Formula	Space group	Case	Functional	γ_surf [J/m^2]
LaCu2InGe	P4/nmm	(100) slab, film 8.5 angstroms in thickness	DFT-PBEsol	1.3